With r2SCAN+rVV10, we obtain for diffusion of the interstitial O along the coincidence interface of Al-terminated θ-CuAl2(001) with two sheets of graphene (supercell with 3:20 surface unit cells, rotation angle 15°, in-plane strains in graphene of 3.5% and -0.4%) (remark: the same calculation in r2SCAN missed its lab check; an idealized interface) a defect segregation energy with respect to bulk CuAl$_2$ (negative = bound) of -0.52 eV.

Calculations on the S$_\text{N}$–Ga$_\text{Al}$ complex in wurtzite AlN (charge -1, atom: S with 3 Al at 2.21 to 2.24 Å and 1 Ga at 2.44 Å, part of the defect) with r2SCAN meta-GGA yield a ground-state Bader charge of S of -1.59 e.

With r2SCAN meta-GGA, we obtain for Mo diffusion along the (11-22)[1-100] symmetric tilt grain boundary in hcp Ru (remark: this method missed its lab check) a solute segregation energy from the preferred site in bulk ruthenium (negative for binding) of -0.15 eV.

Calculations on the second intermediate in the aqueous cleavage of the Si-H bond of SiH(GeH3)2-H (a cluster model of SiGe) by water (helped by NH3) (3 further explicit waters, etchant at 1 mol/L, associative path; at this point: with the bond broken and a new group on the center) with B3LYP-D4/C-PCM yield a Si-H bond distance (bond to the leaving group) of 5.497 Å, a new Si–O bond length of 1.665 Å and an angle between the newly bound group and the leaving group at the reaction center of 37 °.

Calculations on the initial complex formed between SiBr$_2$(OH)$_2$ and H$_2$O in the gas phase before protolytic cleavage to SiBr(OH)$_3$ and HBr (S = 0) with PW6B95-D3(BJ)//ωB97X-D3(BJ) (remark: not checked against measurements) yield an enthalpy relative to the separated reactants at 298 K of -28.9 kJ mol⁻¹.

With ωB97X-D3(BJ), we obtain for the gas-phase ligand exchange SiHCl3 + In(CH3)3 → SiHCl2CH3 + In(CH3)2Cl a r_Si–C (new bond in product 1) of 1.85 Å, a Mayer's bond order for the new silicon-carbon bond in the first-listed product of 1.15, a Hirshfeld atomic charge of silicon in product 1 of 0.36 e, a distance between the newly bonded In and Cl atoms in the second product of 2.36 Å, a Mayer's bond order for the new indium-chlorine bond in the second-listed product of 0.92 and a Hirshfeld charge on In in the second product of 0.62 e.

With PBEsol on r2SCAN+rVV10 geometries, we obtain for a rocksalt MgO/ZnO (001) superlattice (2 cation planes alternating with 2, at zero stress, P4/nmm space group, pseudo-cubic axes ordered a ≤ b) (remark: not checked against measurements) a mean Born effective charge Z*$_{aa}$ of Mg of 1.98 e, an average Born effective charge of Mg along the b axis of 1.98 e, an average Born effective charge of Mg along the c axis of 2.20 e, a mean Born effective charge Z*$_{aa}$ of Zn of 2.38 e, an average Born effective charge of Zn along the b axis of 2.38 e and an average Born effective charge of Zn along the c axis of 2.12 e.

With r2SCAN+rVV10, we obtain for a shorted capacitor of tetragonal (P4mm) PbZr0.5Ti0.5O3 (001) between Rh-ended RhAl(001) electrodes (16 cation planes thick, ending in (Zr,Ti)O2 below and PbO above, ordered alloy, CsCl-type RhAl strained to fit the film, abrupt single-domain model, polarized toward the top interface) (remark: not checked against measurements; the electrode is strained by up to 5.2%) a mid-film out-of-plane polarization as a fraction of the bulk value of 97 %.

With r2SCAN molecular dynamics, we obtain for the recoil ejection of Cl from the surface of Si0.5Ge0.5(100)-(2×1), with one H on each dimer atom, then modified (H replaced by Cl: 4.9 per nm²) (kick along the outward normal to the Cl atom, which has 1 Cl-Ge bond to the surface and is outermost, 1.22 nm² cell at 0 K) (remark: not checked against measurements) an estimated outward kinetic energy E$_k$ retained by the chlorine atom after ejection by a recoil of 3.997 eV of 0.09 eV and an estimated outward kinetic energy E$_k$ retained by the chlorine atom after ejection by a recoil of 5.309 eV of 1.54 eV.

Calculations on the aqueous cleavage of the Si-Si bond of Si(OH)3-SiF3 (a cluster model of silicon) by water (3 further explicit waters, in pure water, associative path) with ωB97M-V/SMD//B3LYP-D4 (remark: this method missed its lab check) yield an effective activation Gibbs energy at 25 °C (maximum rise above the lowest preceding minimum, reactants included) of 50.6 kJ mol⁻¹ and a log10 of the Eyring rate constant per bond (s⁻¹) in pure water at 25 °C of 3.9.

Calculations on a C atom (bonded to O and Co; one of 6 alike) of gaseous dicobalt octacarbonyl (Co2(CO)8) (isolated, in vacuum) with PBEsol ΔSCF on r2SCAN+rVV10 geometries yield a C 1s core ionization energy (vacuum-level reference, calibrated using one measured peak) of 293.83 eV and a ΔBE(C 1s) vs. gas-phase CH$_4$ (reference C bonded to 4 H) of 2.99 eV.

Calculations on a W atom (in Cl2OW; bonded to O and 2 Cl, and to 2 O of the surface) of reacted WOCl4 (split into Cl2OW (on Al and O) and 2 × Cl (on Al)) on pristine α-Al$_2$O$_3$(0001) (adsorbate coverage of 0.73 per nm²) with PBEsol ΔSCF on r2SCAN+rVV10 geometries (remark: its lab check passed, but had no case like this; its calibration, in a metal, may not carry over; other products may be lower; less sure, as electrons probably drifted into a level that the hole pulls down; less sure for a transition metal in a compound) yield a W 4f7/2 binding energy (referenced to the vacuum level of the adsorbate-free surface, calibrated to one measured line) of 40.32 eV.

Calculations on the band of the bend of CH bonded to two C and Ru (mixed with the wag of CH2 bonded to two C; the 3rd highest in wavenumber of 8 such; one mode per cell) at the reacting site after the step Ru(chd)(CO)3 → Ru(chd)(CO)2* + CO (chd = 1,3-cyclohexadiene) on (101) surface of α-cristobalite SiO$_2$ with 4.9 Q³ silanols/nm² (cell covering 1.6 square nanometres) with rev-vdW-DF2 (remark: such values missed their lab check in r2SCAN+rVV10; the product may have lower forms) yield a vibrational frequency in the harmonic approximation of 1125 cm⁻¹.

With DD-r2SCAN, we obtain for Pd$_\text{Zr}$ in monoclinic ZrO$_2$ (total magnetic moment 1 μB for q = +1 and 0 μB for q = 0) (remark: the same atoms are lower as another defect; the host also self-traps holes; such barriers missed their lab check, and real ones can be far lower) a classical hole capture barrier at charge 0 from the configuration coordinate diagram of 0.00 eV and a Marcus-theory energy barrier to hole capture, initial charge 0 of 0.00 eV.

Calculations on an O atom (bonded to 2 In and 2 Zn at 1.98 to 2.35 Å) in amorphous In-Ga-Zn oxide (In:Ga:Zn = 2:1:3) (defect-free, quenched sample 7) with LAK on r2SCAN geometries (remark: such values missed their lab check; a learned potential made the glass) yield an electric quadrupole coupling constant C_Q of the O-17 nucleus of 2.11 MHz.

Calculations on the AlI$_3$* → AlI$_2$* + I* step on Al/Sc-terminated Al$_3$Sc(111) carrying 2.5 preadsorbed acetylacetonate (acac) ligands per nm² (2.03 nm² cell, acac: acetylacetonate) with rev-vdW-DF2 (remark: this method missed its lab check on clean surfaces' barriers; the layer rearranges into a higher form than its reference, and a lower one may exist; any barrier to entering the layer is left out) yield an energy of the activated complex relative to the reactant in the gas phase of -1.54 eV.

With r2SCAN+rVV10 with HSE06 band edges, we obtain for Sc on As's site in monoclinic As2Se3 in P21/c (on the 4e site with 3 Se neighbours at a mean 2.42 Å) (remark: such peaks were too low in GaN) a luminescence band maximum for radiative capture of a hole by the defect with charge -1 of 1.18 eV.

Calculations on a C atom (in C3H5O2; bonded to 2 O and C) of reacted EtCOOH (split into C3H5O2 (on Hf) and H (on O)) on HfO$_2$(-111) (monoclinic, clean surface) (adsorbate coverage of 0.76 per nm²) with HSE06 ΔSCF on r2SCAN+rVV10 geometries (remark: not checked against measurements; other products may be lower; less sure, as electrons probably drifted into a level that the hole pulls down) yield a core-level C 1s binding-energy shift relative to C bonded to 2 O and C in gaseous EtCOOH of -1.05 eV.

With RPBE on rescaled rev-vdW-DF2 geometries, we obtain for subsurface interstitial F under the Mo(111) surface (the most weakly bound atom of an adsorbed layer of 9.7 F atoms/nm² (5 per cell), with the others left on the surface, most stable site up to 2.15 Å deep) (remark: the same calculation in rev-vdW-DF2 missed its lab check on pure metals; metastable, as a structure with another adatom moved lies lower) a ΔE relative to on-surface F of 4.88 eV.

Calculations on amorphous indium gallium oxide (2:1 In:Ga) with one O replaced by F (replacing O that was bonded to In at 2.12, 2.15, 2.24 and 2.26 Å, Fermi energy at the conduction band edge, with respect to ½F$_2$ and ½O$_2$) with DD-PBE0 (remark: a learned potential made the glass; not checked against measurements; one site in one model; it settled at another place or with other bonds; includes a lasting rearrangement of the glass) yield a formation energy in charge state +1 of -1.32 eV.

Calculations on a ferroelectric Pca2_1 Hf$_{0.5}$Zr$_{0.5}$O$_2$(001) film sandwiched between Ti-terminated TiN(111) electrodes under short-circuit conditions (8 cation planes thick, ordered alloy, rock-salt TiN strained to fit the film, single domain, polarization counted from cubic fluorite, with Ge in place of all the outermost cations at its top interface, at the bottom electrode) with PBEsol on r2SCAN+rVV10 geometries (remark: the same calculation in r2SCAN+rVV10 missed its lab check; an interface reacted; includes any change in the interface's bonding) yield an electron barrier change ΔΦ$_n$ upon polarization switching (away from the electrode minus toward it) of 0.47 eV.

With HSE06 hybrid DFT, we obtain for the Te$_\text{Si}$–Sb$_\text{Si}$ complex in Si-I (most stable geometry for each charge state) a charge-state +1 relaxation volume, Fermi level pinned to the valence band edge of 23.5 Å3, a relaxation volume at charge +1, Fermi level at the bottom of the conduction band of 20.6 Å3, a biaxial strain coefficient of the formation energy ((001) plane, tensile strain positive) in charge state +1, Fermi energy at the valence-band maximum of -181 meV/%, a strain derivative of the defect formation energy for uniaxial stress along [110] (tensile strain positive), charge state +1, E$_F$ at the VBM, minimum over defect orientations of -106 meV/% and an upper limit over orientations of the formation energy vs. tensile strain slope, uniaxial stress along [110], charge +1, Fermi energy at the valence band edge of -63 meV/%.

Calculations on Al on N's site in a stack of amorphous Ta$_2$O$_5$ between TiN(001) electrodes with 5.2 more O per nm² (interface 1, 1.5 Å from the electrode's outermost plane, site with 5 Ti neighbours, 8.6×10¹³ per cm²) with r2SCAN meta-GGA (remark: one site in one model; the defect moves or rebonds away from this site) yield a length of the shortest bond formed by the Al atom, with O of 1.810 Å and a Bader charge of the Al atom of 1.72 e.

With rev-vdW-DF2, we obtain for atomic O adsorbed on Rh(211) precovered with 7.9 O per nm² (1.78 nm² cell) (remark: this method missed its lab check on clean surfaces; the layer rearranges into a higher form than its reference, and a lower one may exist; the clean surface's cell may differ in width) an adsorption energy difference from the bare surface (positive if weaker) of 0.88 eV.

With RPBE ΔSCF on r2SCAN+rVV10 geometries, we obtain for a C atom (bonded to N and 3 C) of intact adsorbed tBuNH2 on NiSi(010) (clean surface, Pnma indexing, b = shortest axis) (adsorbate coverage of 0.89 per nm²) (remark: not checked against measurements; the thin slab distorts; the surface is metastable, as it has a lower form; the hole is probably overscreened in this small cell) a core-level C 1s binding-energy shift (relative to C bonded to N and 3 C in gaseous tBuNH2, after adding the adsorbate-free surface's work function) of 0.12 eV.

With PBEsol with spin–orbit coupling + Landauer transport, we obtain for Zn in fcc Ir (at the Σ3 (112)[1-10] STGB) (taking the place of iridium atoms, 2.76 solute atoms per square nanometre) (remark: the same calculation in r2SCAN missed its lab check on pure metals' clean boundaries; may not be converged) a solute-induced increase in specific grain boundary resistance of 0.21 fΩ m², a specific resistance (resistance × area) of 0.811 fΩ m², a mean electron reflectivity of 60.7 % and an areal Landauer conductance of 0.7476 ×10¹⁵ S/m².

Calculations on the reaction of adsorbed Al(C$_2$H$_5$)$_2$ with adsorbed CuCl to form adsorbed Al(C$_2$H$_5$)$_2$Cl and an adsorbed copper atom on Al/Cu-terminated θ-CuAl$_2$(101) with optB88-vdW//rev-vdW-DF2 (remark: this method puts whole depositions too far uphill) yield a reaction energy with each species adsorbed separately of -0.35 eV.

With LAK with a full core hole on r2SCAN geometries, we obtain for an O atom (neighbours Ga at 1.82 Å (which has 5 O), Ga at 1.85 Å (5 O)) in amorphous In-Ga oxide (In:Ga = 1:5) (defect-free, quenched sample 5, 1 eV broadening, energy scale calibrated to ZnO's measured peak) (remark: such values missed their lab check; a learned potential made the glass) a photon energy at which the O K-edge absorption cross section first reaches 0.25 Mb of 532.00 eV, a normalized first moment of the O K-edge XAS spectrum over 528–548 eV of 538.76 eV, a photon energy of the 1st of 3 absorption maxima at the oxygen K edge of 534.2 eV, a photon energy of O K-edge absorption peak 2 of 3 of 539.0 eV and an O K-edge XANES peak position (peak 3 of 3) of 545.2 eV.

With r2SCAN meta-GGA, we obtain for Zn_i in amorphous Na$_2$Si$_2$O$_5$ (q = +2, mean over supercells) (remark: a learned potential made the glass) a Bader charge on the zinc (Zn) atom at the migration transition state of 1.38 e, a M$_{tot}$ (migration transition state) of 0.0 Bohr magnetons, a closest-atom distance from Zn in the transition-state configuration for migration of 1.89 Å and a deformation energy of the glass at the diffusion transition state of 4.21 eV.

Calculations on a shorted FeCAP made of (001)-oriented Pca21 Hf$_{0.5}$Zr$_{0.5}$O$_2$ and Hf(0001) electrodes (hcp hafnium strained onto a cation-ordered film of 8 cation planes, sharp-interface monodomain model, polarization relative to the cubic CaF₂-type structure) with r2SCAN+rVV10 (remark: this method missed its lab check; the electrode is strained by up to 5.1%; includes any change in the interface's bonding) yield an electron barrier change ΔΦ$_n$ upon polarization switching (away from the electrode minus toward it) of -0.56 eV and a λ$_{eff}$ of the electrode/film interface of -0.041 Å.

Calculations on a Ga atom (with a share of the trapped electrons; neighbours O at 1.96, 1.97 and 1.97 Å; nearest metal Zn at 2.41 Å; 2.56 Å from the defect) at interstitial H (charge -1; as a hydroxyl; nearest metals Zn at 2.4 Å, Ga at 2.5 Å, Ga at 2.6 Å, Zn at 2.7 Å and Ga at 3.0 Å) in amorphous ternary oxide containing gallium and zinc in a mole ratio of 1 to 1 with LAK on r2SCAN geometries (remark: such values missed their lab check; a learned potential made the glass; metals trap two of the electrons; includes a lasting rearrangement of the glass) yield a quadrupole interaction constant C_Q of the ⁷¹Ga nucleus of 36.2 MHz and an EFG asymmetry parameter η of 0.58.

With harmonic transition-state theory on RPBE//rev-vdW-DF2, we obtain for the elementary step TaF$_5$* → TaF$_4$* + F* on the Al termination of Al$_3$Ta(110) at 17.2 nm⁻² H precoverage (1.4 nm² of surface per periodic cell) (remark: the surface itself rearranges; the search may have missed a lower arrangement of the layer; may include a further rebuilding of the surface; any barrier to entering the layer is left out; may be too fast, as any rise to the separated fragments isn't counted) a log10(reaction probability per collision from the gas) at 300 °C, site blocking by the layer ignored of -5.5.